Computed values

| Compound | Case | Functional | d(Si–Si) at the TS (bond formed) [Å] | Transition-state interatomic distance of the H–Si bond made in the reaction [Å] | R(Si-H) in the transition-state geometry, bond broken [Å] | ν_i(TS), lower bound [cm⁻¹] |
|---|---|---|---|---|---|---|
| unpassivated, adsorbate-free Si(001) surface, 2×1 | reaction SiH2Cl2(g) → SiHCl2* + H* (dissociative adsorption) at neighbouring atoms of two dimers in one row (bare Si and bare Si), surface cell area 2.36 nm² | r²SCAN+rVV10 | 2.79 | 1.83 | 1.60 | 67 |